{"formula": "amorphous In-Zn oxide (In:Zn = 1:2)", "case": "O atom (bonded to 3 In and 1 Zn at 1.97 to 2.28 Å), defect-free, quenched sample 6", "xc": "r²SCAN", "remark": "such values missed their lab check; a learned potential made the glass", "NQCC C_Q for ¹⁷O [MHz]": -2.18, "quadrupolar asymmetry parameter ηQ": 0.76}
{"formula": "Al2O3 on Ga-terminated GaAs(001)", "case": "O atom (bonded to 1 Ga at 1.81 Å, 1 Al at 1.83 Å and 1 Mg at 1.94 Å; bonded to the added Mg; 0.3 Å into the amorphous Al2O3 from the interface) at a Ga dangling bond (backed by two As and one O) with Mg in place of the Ga (charge +2; 0.2 Å into the amorphous Al2O3 from the interface) in a stack", "xc": "HSE06 ΔSCF", "remark": "atoms' shifts narrowly missed their lab check; one small model of the interface; includes a wider rearrangement of the stack; atoms move off their sites; the defect has rebonded away from its first site", "O 1s core-level shift with respect to the mean binding energy in the interior of a-Al2O3 without the defect [eV]": -0.68}
{"formula": "atomic N adsorbed on GaN(10-10), with one F on each top Ga and one H on each top N", "case": "coverage 1.01 per nm², reacted: NH (with H from the surface, on Ga and N)", "xc": "ωB97M-V//r2SCAN+rVV10", "remark": "not checked against measurements; other products may be lower", "adsorption energy with surface reaction, referenced to the gas-phase molecule (exothermic negative) [eV]": -1.79}
{"formula": "cyclo-C(O)CHCHCHCHCH adsorbed on Rh(100)", "xc": "rev-vdW-DF2", "remark": "this method missed its lab check", "formation energy (gas-phase references: H2O, CH4, H2) [eV]": 4.47}
{"formula": "the first transition state in the aqueous cleavage of the Si-Ge bond of SiH(OH)2-GeH3 (a cluster model of SiGe) by water (helped by NH3)", "case": "3 further explicit waters, etchant at 1 mol/L, associative path; at this point: Si-O forms and H transfer", "xc": "B3LYP-D4/C-PCM", "Si–Ge distance to the leaving group [angstrom]": 2.398, "imaginary frequency (absolute value) [cm-1]": 589, "r(Si–O, forming) [angstrom]": 2.043, "forming bond–leaving group bond angle [degrees]": 86}
{"formula": "the transition state of the gas-phase protolysis Ni(EtCp)2 + HCOOH → Ni(EtCp)(HCOO) + EtCpH", "case": "triplet path; EtCpH: 1-ethylcyclopentadiene", "xc": "ωB97X-D3(BJ)", "length of the developing hydrogen–carbon bond [angstrom]": 1.41, "MBO of the forming H–C bond": 0.46}
{"formula": "InMe3 adsorbed on zinc-blende ZnS(110), with one H2S for each top Zn, a third of them split into SH and H", "case": "coverage 0.82 per nm², intact", "xc": "HSE06-D3//r2SCAN+rVV10", "remark": "not checked against measurements", "E_ads (negative for stable adsorption) [eV]": -0.94}
{"formula": "GaAs", "sg": "F-43m", "case": "N on As's site at the As core of the 30° Shockley partial, Burgers vector 1/6⟨112⟩, line along ⟨110⟩, glide plane (111), core structure: glide set, with its core atoms paired along the line, one defect per 16.0 Å of line", "xc": "HSE06 on r2SCAN geometries", "remark": "not checked against measurements; includes the potential of a charged line, which depends on the cell", "core-site defect level (0/-2) above bulk Ev [eV]": 0.68}
{"formula": "Al(CH3CH(CH2)CH3)3 adsorbed on Al-terminated RuAl(100) precovered with 1.2 chd per nm²", "case": "1.61 nm² cell, chd: 1,3-cyclohexadiene", "xc": "r2SCAN+rVV10//rev-vdW-DF2", "remark": "the same calculation in rev-vdW-DF2 missed its lab check on clean surfaces", "adsorption energy (negative values indicate binding) [eV]": -1.07}
{"formula": "beta-Ga2O3", "sg": "C2/m", "case": "W on Ga's site, charge 0, spin 3/2, on the Ga site with 6 O at a mean 2.00 Å, about Cs symmetry, nucleus: Ga with 4 O at 1.82 to 1.86 Å, 3.4 Å from the atom with the most spin, mean of 2 alike", "xc": "r2SCAN on HSE06 geometries", "CQ(⁶⁹Ga) [MHz]": 18.5, "Voronoi spin population of the atom [electrons]": 0.008}
{"formula": "dissociation of adsorbed NbF5 into adsorbed NbF4 and F on the Nb-covered, Si-terminated NbSi2(10-12) surface (16.9 Nb nm⁻²)", "case": "1.53 nm² surface supercell", "xc": "optB88-vdW//rev-vdW-DF2", "remark": "the same calculation in rev-vdW-DF2 missed its lab check on clean surfaces' barriers; the surface itself rearranges; the layer rearranges into a lower form than its reference; the layer is metastable; only an estimate, as no saddle converged", "transition-state level on the energy profile, with the gas-phase reactant as zero [eV]": -5.11, "transition-state energy relative to that on the clean surface, both referenced to the gas phase [eV]": -4.34}
{"formula": "zinc-blende AlAs", "sg": "F-43m", "case": "Ti on Al's site, net spin 1 μB at charge 0 and 2 μB at charge -1", "xc": "DD-r2SCAN", "remark": "such values missed their lab check", "Eem^vert (e⁻ capture, initial q = 0) [eV]": 0.46, "vertical photoionization energy for electron emission from charge state -1 [eV]": 0.73, "vertical photoluminescence energy for hole capture at charge -1 [eV]": 1.61, "vertical absorption energy for exciting a valence band electron to the defect at charge 0 [eV]": 1.89}